Computed values

Ti2P [P-62m, #189], r2SCAN lattice parameters and atomic positions
functional: HSE
ρ₀λ product along a (constant mean free path approximation): 21.4 ×10⁻¹⁶ Ω m²
c-axis ρ₀λ figure of merit in the constant-mean-free-path approximation: 24.3 ×10⁻¹⁶ Ω m²
resistivity-mean free path product ρλ in the constant-λ approximation (from the orientationally averaged conductivity): 22.3 ×10⁻¹⁶ Ω m²